Simulation summary

Within LAK on r2SCAN geometries, an O atom (bonded to 1 Ga and 3 Zn; 3.92 Å from the defect) at an O vacancy (charge 0; the missing O was bonded to 1 Ga and 2 Zn; nearest metals Ga at 1.5 Å, Zn at 1.6 Å, Zn at 1.7 Å, Zn at 3.5 Å and Zn at 3.6 Å) in Ga-Zn-O in the amorphous phase (Ga:Zn at. ratio 1:1) (remark: such values missed their lab check; a learned potential made the glass) is found to have an oxygen-17 quadrupolar coupling C_Q of -2.39 MHz.